Calculated properties

Crystal & Space group & System & Theory & Remark & Vertical emission energy if radiative (electron capture at charge +2) [eV] & Vertical photoionization energy (electron release from charge +1) [eV] & Vertical emission energy if radiative (hole capture at charge +1) [eV] & Vertical photoionization energy (hole release from charge +2) [eV] \\
\hline
4H-SiC & P63mc & chlorine–arsenic complex (ClC–AsSi), C_h plus Si_h, net spin 0 μB at charge +2, 1 μB at charge +1, metastable at charge +2 & HISS & depends on the cell's size; such values missed their lab check & 0.66 & 1.86 & 1.82 & 3.02 \\